Calculated properties

ZrGeSi in F222, (110) surface, 4.4 Å film / r2SCAN / theoretical bandgap energy 0.00 eV
Cd$_{2}$SeTe(11-20) surface in P3m1, 9.1-Å-thick slab / RPBE / theoretical bandgap energy 1.55 eV
GeSi3 in C2/m / PBEsol / theoretical bandgap energy 0.37 eV
In$_{2}$Al$_{2}$P$_{3}$As in Amm2 / HSEsol / theoretical bandgap energy 1.96 eV